When TbNaO2 [I4_1/amd] (under biaxial strain of -1% in the (001) plane) is calculated with HISS, the largest atomic spin magnetic moment is 5.908 μB, the strain energy E_s is 2.205 meV per atom and the mean in-plane stress σ_∥ (positive = tensile) is -2.536 GPa.
When Ag2CaTe2 [P-3m1] is calculated with SCAN+rVV10, the mean atomic volume is 26.8 Å³/atom.
We ran PBEsol on Sn4PbS5 [R-3m] (remark: without LO-TO splitting) and found that its highest optical phonon frequency at Γ is 230 cm⁻¹.
We ran PBEsol on VWTa2C2 [Pm] and found that its longitudinal sound speed in the polycrystalline material is 5.889 km/s, its v_t (polycrystal) is 3.316 km/s and its θ_D from the mean sound velocity is 472.6 K.
When Sn3CuBa [I4mm] (under biaxial strain of -1% in the (100) plane) is calculated with HSE06, the calculated band gap is 0.00 eV.
When LuY3B4 [Cm] is calculated with HSE06, the mean atomic volume is 18.0 Å³/atom.
We ran HSE12 on NbHfCN [R3m] and found that its calculated band gap is 0.00 eV.
We ran MS2 on Al2Ga3Sc [P-3m1] (fixed YGa3Al2 cell) and found that its calculated band gap is 0.00 eV.
When Mg2ScTi3C2Sn2 [Fmmm] is calculated with HSE06, the formation energy is -0.47 eV/atom.
When PdSe2 [P2_1/c] is calculated with rVV10, the lattice constant a is 4.238 Å, the lattice parameter b is 5.926 Å, the unit-cell parameter c is 6.056 Å, the density is 6.435 g cm⁻³, the average nearest-neighbor distance ⟨d_NN⟩ is 2.487 Å and the lattice angle β of the conventional cell is 116.2 degrees. Experiment gives PdSe2 (distorted pyrite-type orthorhombic, Pbca) a density of 6.77 g/cm³.
We ran HSE06 on SnGe3Si [Imm2] and found that its calculated band gap is 0.40 eV.
When ZnNb3 [Pm-3n] is calculated with WC, the density of states N(E) averaged over approximately E_F ± 0.2 eV is 1.389 states/eV per atom.
When Pt3NiSi8 [Pm-3m] is calculated with PBEsol (remark: doubtful), the mixing enthalpy with respect to Fm-3m NiSi2 and Fm-3m PtSi2 is 20.16 meV per atom.
When AlInPAs [P3m1] is calculated with LDA, the mean atomic volume is 23.5 Å³/atom.
We ran LDA on NiCoCa2N2 [Pmmm] and found that its density of states N(E) averaged over approximately E_F ± 0.4 eV is 0.601 states/eV per atom.
We ran PBEsol on PbCoNb [F-43m] and found that its calculated band gap is 0.97 eV.